{"compound": "gaseous Ti(NHMe)(NMe2)3", "system": "name: tris(dimethylamido)(methylamido)titanium", "method": "binary-encounter-Bethe (BEB) theory on G0W0 levels//ωB97X-D3(BJ)", "remark": "not checked against measurements", "total ionisation cross section σ_ion for 50 eV electrons [Å²]": 35.5, "total ionisation cross section σ_ion for 70 eV electrons [Å²]": 37.4, "total ionisation cross section σ_ion for 100 eV electrons [Å²]": 36.2, "total ionisation cross section σ_ion for 200 eV electrons [Å²]": 28.7, "total ionisation cross section σ_ion for 500 eV electrons [Å²]": 16.8, "total ionisation cross section σ_ion for 1000 eV electrons [Å²]": 10.2}
{"compound": "isolated Ir adatom at the A-type step (square microfacet) of Pt(111)", "method": "transition-state theory on RPBE with PBEsol's prefactor", "remark": "the same calculation in r2SCAN+rVV10 missed its lab check on barriers; functionals disagree on its spin", "Γ_hop per path on the terrace at 25 °C [s⁻¹]": 5.4e+08, "Γ_hop per path on the terrace at 100 °C [s⁻¹]": 3.1e+09, "Γ_hop per path on the terrace at 250 °C [s⁻¹]": 2.2e+10, "Γ_hop per path on the terrace at 400 °C [s⁻¹]": 6.7e+10}
{"compound": "zircon (ZrSiO4)", "system": "oxygen divacancy, charge +1, spin 1/2, about C2v symmetry, nucleus: Zr with 7 O at 2.05 to 2.25 Å, 3.7 Å from the atom with the most spin, mean of 2 alike", "method": "HSE06 hybrid DFT", "spin density integrated over the atom's Voronoi cell [electrons]": 0.105, "net s-electron spin within the atom's projector augmented-wave sphere [electrons]": 0.007, "p-projected spin magnetization within the atom's PAW sphere [electrons]": 0.003, "d-orbital spin population in the atom's PAW sphere [electrons]": 0.041}
{"compound": "the gas-phase dissociative electron attachment e⁻ + NiH(dmamp) → Ni(dmamp) + H⁻", "system": "dmamp: 1-dimethylamino-2-methyl-2-propoxo", "method": "B2GP-PLYP-D3(BJ)//ωB97X-D3(BJ)", "remark": "not checked against measurements; spin-contaminated; an electronic state is unsure", "thermochemical threshold at 0 K [eV]": 2.87}
{"compound": "gaseous nOctSH", "system": "name: 1-octanethiol", "method": "binary-encounter-Bethe (BEB) theory on G0W0 levels//ωB97X-D3(BJ)", "remark": "not checked against measurements", "incident electron energy at maximum ionization cross section [eV]": 70}
{"compound": "amorphous oxide with a metal composition of In:Ga:Zn = 5:1:3", "system": "Zn atom (bonded to 4 O at 1.88 to 1.99 Å), no defects, quench #5", "method": "HSE06 on r²SCAN geometries", "remark": "such values missed their lab check; a learned potential made the glass", "⁶⁷Zn quadrupole coupling C_Q (eQV_zz/h) [MHz]": -19.5}
{"compound": "elementary step *SiBrI2 → *SiI2 + *Br on tetragonal-phase MoSi2(110) with mixed Mo/Si termination", "method": "RPBE//rev-vdW-DF2", "ETS − EIS, with the adsorbed reactant as initial state [eV]": 0.30}
{"compound": "amorphous oxide of Ga and Zn in the atomic ratio 2:1", "system": "O atom (bonded to 2 Ga and 1 Zn; 2.66 Å from the defect) at interstitial H (charge -1; as a hydroxyl; nearest metals Ga at 2.4 Å, Ga at 2.6 Å, Ga at 2.8 Å, Ga at 2.9 Å and Ga at 3.1 Å)", "method": "LAK on r²SCAN geometries", "remark": "such values missed their lab check; a learned potential made the glass; metals trap two of the electrons", "¹⁷O QCC (C_Q) [MHz]": 5.28}